{"compound": "monoclinic Sn2Si4C5Ge", "space_group": "Pm, #6", "system": "uniaxially strained by +2.4% along [100], zero transverse strain", "method": "DFT (r2SCAN)", "mean distance to the nearest neighbour [Å]": 2.000, "shortest distance from Sn to its first shell of neighbours [Å]": 2.125, "longest distance from Sn to its first shell of neighbours [Å]": 2.452}